Calculated properties

## SnPt3S3Se3Te2 in Pm, #6
DFT-PBE results
remark: doubtful: it includes the strain energy of another functional's geometry
energy of mixing from Pt4S3Se3Te2 and Sn4S3Se3Te2 in the Pm structure: -2.468 meV/atom